Calculated properties

AgAl₃As₂Te₂ (P4̄m2, No. 115) ((100) in-plane biaxial strain of -0.8%) was studied in r²SCAN, where its lowest q = 0 optical phonon frequency ν_opt (minus sign if imaginary) equals 31.99 1/cm. Mg2Y2CuAu3 (I4mm) was studied in PET-MAD-S 1.6 (machine-learned potential), where its lowest q = 0 optical phonon frequency ν_opt (minus sign if imaginary) equals 32.18 1/cm. Within PET-OMAD-S+D3(BJ) (machine-learned potential), MgHgZnS₃ (P3m1, No. 156) is found to have a lowest q = 0 optical phonon frequency ν_opt (minus sign if imaginary) of 34.42 1/cm, a mean phonon thermal conductivity κph at a temperature of 300 K of 1.715 W/m·K, a lattice thermal conductivity perpendicular to the c axis at 300 K of 2.351 W/m·K, a c-axis phonon thermal conductivity κph at T = 300 K of 0.442 W/m·K and a Tr(κL)/3 at 300 K with zero isotopic mass variance of 1.749 W/m·K. Within GGA-PBEsol, Ti4AuIn3 (P4/mmm) is found to have a lowest q = 0 optical phonon frequency ν_opt (minus sign if imaginary) of 57.29 1/cm, a phonon resistivity ρph perpendicular to c at T = 300 K of 21.73 μΩ cm, a phonon resistivity ρph parallel to c at T = 300 K of 54.17 μΩ cm and an electronic mean free path at T = 300 K of 5.660 nm. Within r²SCAN, CoPdNi₂ (R3m, No. 160) is found to have a lowest q = 0 optical phonon frequency ν_opt (minus sign if imaginary) of 74.47 1/cm. Within PET-MAD-S 1.6 (machine-learned potential), V₂WGe₂Si₄ (C222, No. 21) is found to have a lowest q = 0 optical phonon frequency ν_opt (minus sign if imaginary) of 154.2 1/cm. CaBi (P63/mmc) (-1.6% biaxial strain in the (0001) plane) was studied in PET-OMat-S (machine-learned potential), where its lowest q = 0 optical phonon frequency ν_opt (minus sign if imaginary) equals 67.16 1/cm. Within GGA-PBEsol, CaRh₂GeP (I4mm, No. 107) is found to have a lowest q = 0 optical phonon frequency ν_opt (minus sign if imaginary) of 141.4 1/cm, a phonon resistivity ρph perpendicular to c at T = 300 K of 28.65 μΩ cm, a phonon resistivity ρph parallel to c at T = 300 K of 19.71 μΩ cm, an EPC constant λ of 0.309 and an electronic mean free path at T = 300 K of 6.998 nm.